Computed values

At the LDA level, orthorhombic O2 Ti1 (Pnma) shows a theoretical smallest valence-to-conduction band gap at the same k-point of 3.011 eV. Experiment gives O2 Ti1 (anatase, I41/amd) a smallest direct gap of 3.5 eV.